Computed values

Within rev-vdW-DF2, the reaction CH2CC* → CHCC* + H* on Ru(10-11) (remark: this method missed its lab check) is found to have an activation barrier from the adsorbed reactant of 0.49 eV.

The reaction Cr* + Hhfac(g) → Cr(hfac)* + H* (on O) at a top Cr atom (originally bonded to 5 O) on (011̄2)-oriented Cr₂O₃ with a clean surface (A = 1.32 nm² per surface cell) was studied in rev-vdW-DF2//r2SCAN+rVV10 (remark: not checked against measurements), where its reaction energy of the ligand's uptake equals -2.45 eV.

gaseous InCl(OEt) (name: chloro(ethoxo)indium) was studied in B2GP-PLYP-D3(BJ)//ωB97X-D3(BJ) (remark: not checked against measurements), where its vertical ionization energy equals 8.47 eV, its vertical electron affinity equals 2.32 eV, its adiabatic electron affinity equals 3.00 eV and its anion vertical detachment energy equals 3.43 eV.

A hydroxyl's O at interstitial H (charge -1; with two electrons trapped on metals) in a-InGaZnO (In:Ga:Zn = 5:1:3) was studied in r2SCAN ΔSCF (remark: a learned potential made the glass; most sites may ionize in a larger cell; some sites aren't minima in HSE06; most sites include a lasting rearrangement of the glass; most sites are probably less stable than at charge +1), where its scatter (1σ) of the core-level O 1s binding-energy shift (over 16 sites) equals 0.51 eV.

Silicon-site hafnium in 4H-silicon carbide (4H polytype, charge 0, on the Si site with 4 C at 1.88 to 1.89 Å, atom: C with 3 Si at 1.85 Å and 1 Hf at 2.09 Å, 2.1 Å from the defect) was studied in r2SCAN ΔSCF (remark: such values missed their lab check), where its core-level C 1s binding-energy shift (relative to the same site in the perfect crystal) equals -0.62 eV, its core-level C 1s binding-energy shift (relative to the mean over C's sites in the perfect crystal) equals -0.64 eV, its initial-state part of the C 1s shift (relative to the same site in the perfect crystal) equals -0.55 eV and its final-state (screening) part of the C 1s shift (relative to the same site in the perfect crystal) equals -0.07 eV.

The reaction Al-O + NH3 → Al-NH2 + H-O of one molecule with one Al-O bond in Zr₂Al₂O₇ with an amorphous structure (at a representative 1.78 Å Al–O bond, with the attacked Al coordinated by 5 O, and the leaving O by 2 Al and 1 Zr at 95° and 136° to that bond) was studied in r2SCAN+rVV10 (remark: not checked against measurements; a learned potential made the glass; other bonds change too; the search is unsure in glasses with a metal; includes a lasting rearrangement of the glass), where its energy of the molecule beside the bond before it reacts (relative to the free gas and the empty glass) equals 1.62 eV.

Within HSE, titanium-site rhodium in tetragonal BTO (remark: the perfect host is probably unstable at 0 K; a charge may not be stable) is found to have a lowest stable charge of -3 e.

Within RPBE-D3//r2SCAN+rVV10, hexafluoroacetylacetone (enol) adsorbed on bare Cu2O(111) (coverage 0.81 per nm², reacted: split into C5HO2F6 (on Cu) and H (on O), 1 O-H bond opened) (remark: not checked against measurements; other products may be lower) is found to have a reactive adsorption energy from the gas (negative if exothermic) of -1.31 eV.

a regular Si-O bond near the interface of amorphous HfO2 on amorphous SiO2 (1.3 Å into the amorphous SiO2 from interface 1, total charge 0, reaction: Si-O + a free H atom → Si• + H-O) was studied in r2SCAN+rVV10 + transition-state theory with a kT/h prefactor (remark: one path at one site in one model; the bonds that change differ from those named; the path may cross electronic states; an end point may not be fully relaxed; more than one step, with one saddle converged; not checked against measurements), where its log10 of the zero-point-corrected forward rate per second (at 125 °C) equals -12.3 and its log10 of the zero-point-corrected forward rate per second (at 400 °C) equals -1.8.

antiparallel bilayer PtS₂ with AbC AcB stacking (at 8 GPa vertical pressure, sites listed from the bottom up, capitals for anions) was studied in HSE06-D3(BJ) on r2SCAN+rVV10 geometries (remark: not checked against measurements), where its electrostatic potential step (vacuum above minus below) equals 202.3 mV.

Within transition-state theory on optB88-vdW//r2SCAN+rVV10, the reaction H2 → H* + H* on clean (111) facet of Cu (surface cell area 0.88 nm², p = 10 Pa) (remark: r2SCAN+rVV10 missed its lab check on barriers; assumes that the H is carried off) is found to have a log10 of the net rate per site in s⁻¹, ignoring competing reactions (150 °C) of -3.8, a log10 of the net rate per site in s⁻¹, ignoring competing reactions (250 °C) of -2.5, a log10 of the net rate per site in s⁻¹, ignoring competing reactions (350 °C) of -1.6 and a log10 of the net rate per site in s⁻¹, ignoring competing reactions (450 °C) of -0.9.

C on Ge's site next to interstitial H in diamond-cubic Ge (space group Fd-3m) (at the measured lattice, charge -1, atom: Ge with 3 Ge at 2.47 Å and 1 C at 3.17 Å, 2.1 Å from the defect) was studied in r²SCAN, where its Bader charge of Ge (ground state) equals -0.01 e and its change in the Bader charge of Ge (from the perfect crystal) equals -0.01 e.